Compound & Symmetry & Case & Method & Result \\
\hline
GaAlTe$_{3}$ & Cc, monoclinic & - & AMSET without the carriers' screening of phonons (r2SCAN's bands fitted to HSE06's, with spin-orbit coupling) & Seebeck coefficient with 10¹⁹ electrons per cm³ at 600 K by AMSET -271 μV/K; rate at which polar phonons scatter electrons in the pure crystal at 600 K 62.6 per ps; share of polar phonons in the pure crystal's scattering of electrons at 600 K 90 %; conductivity with 10¹⁹ electrons per cm³ at 600 K by AMSET 109 S/cm \\
CdAlSbTe & R3m, rhombohedral & - & AMSET without the carriers' screening of phonons (r2SCAN's bands fitted to HSE06's, with spin-orbit coupling) & Seebeck coefficient with 10¹⁹ electrons per cm³ at 600 K by AMSET -322 μV/K; rate at which polar phonons scatter electrons in the pure crystal at 600 K 41.0 per ps \\
CsAgTe$_{2}$ & C2/m, monoclinic & - & AMSET without the carriers' screening of phonons (r2SCAN's bands fitted to HSE06's, with spin-orbit coupling) & Seebeck coefficient with 10¹⁹ electrons per cm³ at 600 K by AMSET -432 μV/K; rate at which polar phonons scatter electrons in the pure crystal at 600 K 170.8 per ps; share of polar phonons in the pure crystal's scattering of electrons at 600 K 90 %; conductivity with 10¹⁹ electrons per cm³ at 600 K by AMSET 27 S/cm \\
Ag$_{2}$In$_{2}$Te$_{3}$S & C2, monoclinic & temperature: 600, bands: hse06, carriers: electrons, doping: 19 & AMSET without the carriers' screening of phonons (r2SCAN's bands fitted to HSE06's, with spin-orbit coupling) & Seebeck coefficient with 10¹⁹ electrons per cm³ at 600 K by AMSET -136 μV/K; peak power factor with electrons at 600 K by AMSET along the best axis 6.3 μW/(cm K²); ratio of the best axis's peak power factor with electrons at 600 K by AMSET to the worst axis's at that doping 1.2 \\
Mg$_{2}$Ge$_{2}$As$_{3}$P & C2, monoclinic & - & AMSET without the carriers' screening of phonons (r2SCAN's bands fitted to HSE06's, with spin-orbit coupling) & Seebeck coefficient with 10¹⁹ electrons per cm³ at 600 K by AMSET -356 μV/K; rate at which polar phonons scatter electrons in the pure crystal at 600 K 31.5 per ps; share of polar phonons in the pure crystal's scattering of electrons at 600 K 88 %; conductivity with 10¹⁹ electrons per cm³ at 600 K by AMSET 140 S/cm \\
CuIn$_{5}$Se$_{4}$S$_{4}$ & C2, monoclinic & temperature: 600, bands: hse06, carriers: electrons, doping: 19 & AMSET without the carriers' screening of phonons (r2SCAN's bands fitted to HSE06's, with spin-orbit coupling) & Seebeck coefficient with 10¹⁹ electrons per cm³ at 600 K by AMSET -185 μV/K; peak power factor with electrons at 600 K by AMSET 4.2 μW/(cm K²); peak power factor with electrons at 600 K by AMSET along the best axis 4.4 μW/(cm K²); ratio of the best axis's peak power factor with electrons at 600 K by AMSET to the worst axis's at that doping 1.1; peak figure of merit with electrons at 600 K for an assumed lattice 0.21 \\
Sc$_{2}$SeS$_{2}$ & Fddd, orthorhombic & temperature: 600, bands: hse06, carriers: electrons, doping: 19 & AMSET without the carriers' screening of phonons (r2SCAN's bands fitted to HSE06's, with spin-orbit coupling) & Seebeck coefficient with 10¹⁹ electrons per cm³ at 600 K by AMSET -384 μV/K; peak power factor with electrons at 600 K by AMSET 11.8 μW/(cm K²); peak power factor with electrons at 600 K by AMSET along the best axis 14.2 μW/(cm K²); ratio of the best axis's peak power factor with electrons at 600 K by AMSET to the worst axis's at that doping 1.4; peak figure of merit with electrons at 600 K for an assumed lattice 0.50 \\
AuGaTeSe & Cc, monoclinic & - & AMSET without the carriers' screening of phonons (r2SCAN's bands fitted to HSE06's, with spin-orbit coupling) & Seebeck coefficient with 10¹⁹ electrons per cm³ at 600 K by AMSET -358 μV/K; rate at which polar phonons scatter electrons in the pure crystal at 600 K 53.5 per ps; share of polar phonons in the pure crystal's scattering of electrons at 600 K 89 % \\
BiSbTe$_{3}$ & P2/m, monoclinic & - & AMSET without the carriers' screening of phonons (r2SCAN's bands fitted to HSE06's, with spin-orbit coupling) & Seebeck coefficient with 10¹⁹ electrons per cm³ at 600 K by AMSET -118 μV/K; rate at which polar phonons scatter electrons in the pure crystal at 600 K 54.9 per ps; share of polar phonons in the pure crystal's scattering of electrons at 600 K 87 %; conductivity with 10¹⁹ electrons per cm³ at 600 K by AMSET 367 S/cm \\
Ga$_{4}$SnSb$_{2}$Se & I$\bar{4}$2m, tetragonal & temperature: 600, carriers: electrons, doping: 19 & AMSET, without screening, in r2SCAN with spin-orbit coupling & Seebeck coefficient with 10¹⁹ electrons per cm³ at 600 K by AMSET -186 μV/K \\
CuCd$_{2}$GaTe$_{4}$ & I$\bar{4}$2m, tetragonal & - & AMSET without the carriers' screening of phonons (r2SCAN's bands fitted to HSE06's, with spin-orbit coupling) & Seebeck coefficient with 10¹⁹ electrons per cm³ at 600 K by AMSET -147 μV/K; rate at which polar phonons scatter electrons in the pure crystal at 600 K 35.9 per ps; share of polar phonons in the pure crystal's scattering of electrons at 600 K 93 %; conductivity with 10¹⁹ electrons per cm³ at 600 K by AMSET 314 S/cm \\
Ge$_{3}$P$_{4}$ & I$\bar{4}$2m, tetragonal & temperature: 600, bands: hse06, carriers: electrons, doping: 19 & AMSET without the carriers' screening of phonons (r2SCAN's bands fitted to HSE06's, with spin-orbit coupling) & Seebeck coefficient with 10¹⁹ electrons per cm³ at 600 K by AMSET -266 μV/K; peak power factor with electrons at 600 K by AMSET 24.3 μW/(cm K²); peak power factor with electrons at 600 K by AMSET along the best axis 35.7 μW/(cm K²); ratio of the best axis's peak power factor with electrons at 600 K by AMSET to the worst axis's at that doping 1.9; peak figure of merit with electrons at 600 K for an assumed lattice 0.88 \\
Ag2ZnGeTe4 & I-4 & - & AMSET without the carriers' screening of phonons (r2SCAN's bands fitted to HSE06's, with spin-orbit coupling) & Seebeck coefficient with 10¹⁹ electrons per cm³ at 600 K by AMSET -241 μV/K; rate at which polar phonons scatter electrons in the pure crystal at 600 K 28.0 per ps; share of polar phonons in the pure crystal's scattering of electrons at 600 K 83 % \\
tetradymite-type Bi2Te2Se & R-3m & - & AMSET without the carriers' screening of phonons (r2SCAN's bands fitted to HSE06's, with spin-orbit coupling) & Seebeck coefficient with 10¹⁹ electrons per cm³ at 600 K by AMSET -199 μV/K; rate at which polar phonons scatter electrons in the pure crystal at 600 K 73.5 per ps \\
ZnAlSbTe & R3m, rhombohedral & - & AMSET without the carriers' screening of phonons (r2SCAN's bands fitted to HSE06's, with spin-orbit coupling) & Seebeck coefficient with 10¹⁹ electrons per cm³ at 600 K by AMSET -330 μV/K; rate at which polar phonons scatter electrons in the pure crystal at 600 K 35.8 per ps; share of polar phonons in the pure crystal's scattering of electrons at 600 K 84 % \\